compound & symmetry & case & functional & remark & result \\
\hline
KNa$_{2}$As & Fm$\bar{3}$m & - & DFT-HSE06 & - & minimum optical phonon frequency ω$_{min}$ at the Γ point (imaginary modes negative) 100.6 cm-1 \\
Ag2MgSnS3Se & Cm & - & PET-OMAD-S+D3(BJ) (machine-learned potential) & - & E$_{f}$ -0.5 eV atom⁻¹ \\
Ti$_{2}$N & P6$_{3}$/mmc & - & HSE12s+SOC & - & N(E) within ~0.2 eV of E$_{F}$ 0.701 states/eV per atom \\
Ti$_{2}$TaIn & P4/mmm & - & DFT-PBEsol & - & elastic stiffness coefficient c$_{13}$ 96.61 GPa; elastic stiffness coefficient c$_{33}$ 165.7 GPa; elastic stiffness coefficient c$_{44}$ 87.67 GPa; direction-averaged Drude plasma frequency 4.389 eV; free-carrier plasma energy in the ab plane 4.873 eV; c-axis Drude plasma frequency 3.208 eV \\
Ti$_{2}$AlN MAX phase & - & (0001) biaxial strain, ε = +0.5% & PBEsol+DMFT & - & largest long-lived d-shell local moment in the paramagnetic state 0.093 μ_B; highest instantaneous on-site magnetic moment of the d electrons 1.553 μ_B; quasiparticle mass enhancement 1.168 \\
TiCo2Al2 & I4/mmm & at 6 GPa & r²SCAN-L & - & N(E) within ~0.2 eV of E$_{F}$ 0.763 states/eV per atom; DOS spin polarization near E$_{F}$ -21.62 %; highest spin moment of any atom 1.358 μ_B \\
HfTaF$_{6}$ & Fm$\bar{3}$m & - & SevenNet-l3i5 (machine-learned potential) & without LO-TO splitting & highest Γ-point phonon frequency 512 cm-1 \\
Nb2SnSSe5 & P3m1 & - & r²SCAN+D3(BJ) & - & atomic volume 23 Å3/atom \\